DFT results

| crystal | space group | system | theory | remark | ħω_p of the lowest plasmon (most conductive polarisation or polarisation average) [eV] |
|---|---|---|---|---|---|
| NiNbAs | Pnma, no. 62 | - | r2SCAN, for the best-conducting or the mean polarisation | above a zero of ε1 at 0.19 eV that is too damped to count | 22.01 |
| NaCl-type InAs | - | - | r2SCAN, for the best-conducting or the mean polarisation | - | 1.43 |
| InNi2La2 | P4/mbm, no. 127 | - | r2SCAN, for the best-conducting or the mean polarisation | above a zero of ε1 at 1.17 eV that is too damped to count | 12.28 |
| Ga5Mn2 | P4/mbm, no. 127 | - | r2SCAN, for the best-conducting or the mean polarisation | above a zero of ε1 at 1.63 eV that is too damped to count | 15.40 |
| La5IrSe4 | I4/mmm | - | r2SCAN, for the best-conducting or the mean polarisation | above a zero of ε1 at 1.71 eV that is too damped to count | 11.49 |
| Ti3SnN | Cmcm | - | r2SCAN, for the best-conducting or the mean polarisation | above a zero of ε1 at 2.05 eV that is too damped to count | 15.79 |
| Ni7ZnAs2 | I4/mmm | - | r2SCAN, for the best-conducting or the mean polarisation | above a zero of ε1 at 5.10 eV that is too damped to count | 17.08 |
| Co2Mg3La4 | P2/m, no. 10 | - | r2SCAN, for the best-conducting or the mean polarisation | - | 11.19 |
| BeCu3 | P4/mmm, no. 123 | - | r2SCAN, for the best-conducting or the mean polarisation | above a zero of ε1 at 3.92 eV that is too damped to count | 14.57 |
| Zr5S2 | C2/c, no. 15 | - | r2SCAN, for the best-conducting or the mean polarisation | above a zero of ε1 at 0.52 eV that is too damped to count | 19.25 |
| Sc5SiS4 | I4/m, no. 87 | - | r2SCAN, for the best-conducting or the mean polarisation | above a zero of ε1 at 1.67 eV that is too damped to count | 18.88 |
| Ga9Rh3Sm2 | Cmcm, no. 63 | - | r2SCAN, for the best-conducting or the mean polarisation | above a zero of ε1 at 1.05 eV that is too damped to count | 15.59 |
| Ti3ZrN | Pm-3m, no. 221 | - | r2SCAN, for the best-conducting or the mean polarisation | above a zero of ε1 at 1.54 eV that is too damped to count | 12.95 |
| CuAl2-type Sn2Fe | - | - | r2SCAN, for the best-conducting or the mean polarisation | above a zero of ε1 at 0.34 eV that is too damped to count | 15.14 |
| Bi4As3S | Pm, no. 6 | - | r2SCAN, for the best-conducting or the mean polarisation | above a zero of ε1 at 1.06 eV that is too damped to count | 16.66 |
| Pd8Se | I4/mmm, no. 139 | - | r2SCAN, for the best-conducting or the mean polarisation | above a zero of ε1 at 0.70 eV that is too damped to count | 23.59 |
| TmAu2 | I4/mmm | - | r2SCAN, for the best-conducting or the mean polarisation | above a zero of ε1 at 1.13 eV that is too damped to count | 11.28 |
| Ta6Nb5Rh | Immm | wavelength: 633, thickness: 10 | PBEsol, for the best-conducting or the mean polarisation | above a zero of ε1 at 4.05 eV that is too damped to count | 13.89 |
| Sc5S6 | C2/m, no. 12 | - | r2SCAN, for the best-conducting or the mean polarisation | - | 1.97 |
| BiZr5 | Cmmm, no. 65 | - | r2SCAN, for the best-conducting or the mean polarisation | above a zero of ε1 at 1.73 eV that is too damped to count | 16.42 |
| Mn2ThGe2 | I4/mmm, no. 139 | - | r2SCAN, for the best-conducting or the mean polarisation | above a zero of ε1 at 0.39 eV that is too damped to count | 15.69 |
| PbSn3 | P-4m2 | - | r2SCAN+rVV10, for the best-conducting or the mean polarisation | above a zero of ε1 at 0.27 eV that is too damped to count | 12.62 |
| AgSb3 | R-3m, no. 166 | - | r2SCAN+rVV10, for the best-conducting or the mean polarisation | - | 15.40 |
| Ni2MgSc6 | Immm, no. 71 | - | r2SCAN, for the best-conducting or the mean polarisation | above a zero of ε1 at 1.92 eV that is too damped to count | 12.76 |